First-principles data

Task: estimate the SOGGA11 result for Rh2AgZn3 (space group P4/mmm).
Answer: formation energy per atom -0.27 eV atom⁻¹

Task: estimate the MACE-MPA-0 (machine-learned potential) result for V3Al (space group P4/mmm) (-0.8% biaxial strain in the (100) plane).
Answer: softest optical mode frequency at q = 0 (negative if unstable) 142.8 1/cm

Q: What does r2SCAN give for Cd2Be2S3Se (space group R3m) (remark: without LO-TO splitting)?
A: The top zone-centre optical mode is 614 1/cm.

Q: What does r2SCAN give for YCd2BiO6 (space group R3)?
A: The mean atomic volume is 13.9 Å³/atom.